{"formula": "vacant O site near the interface of (001)-oriented monoclinic ZrO2 on amorphous SiO2", "case": "6.2 Å from interface 2 in a-SiO2, coordinated by 2 Si", "xc": "HISS", "remark": "one site in one model; a metastable level in HSE06; includes a wider rearrangement of the stack; the same calculation in HSE06 missed its lab check", "(+1/0) charge transition level above the VBM of monoclinic ZrO2 [eV]": 2.90}